Computed values

According to r2SCAN+rVV10, a stepped Pd(100) surface with a single Ru adatom at a close-packed step (remark: the adatom is metastable, as it's lower once it enters or rearranges the surface; the slab's magnetism may be an artefact) has an adsorption energy difference between the foot of the step and the terrace (step minus terrace, negative if the step is favored) of -0.431 eV.
At the RPBE level, a single Zr atom adsorbed at an A-type, square-microfaceted step of Al(111) (remark: the adatom is metastable, as it's lower once it enters or rearranges the surface) shows an adsorption energy difference between the foot of the step and the terrace (step minus terrace, negative if the step is favored) of -1.110 eV.
At the r2SCAN+rVV10 level, a single Sn atom adsorbed at an A-type, square-microfaceted step of Co(0001) shows an adsorption energy difference between the foot of the step and the terrace (step minus terrace, negative if the step is favored) of -0.673 eV.
At the r2SCAN+rVV10 level, a single Mg atom adsorbed at an A-type, square-microfaceted step of Re(0001) shows an adsorption energy difference between the foot of the step and the terrace (step minus terrace, negative if the step is favored) of -0.618 eV.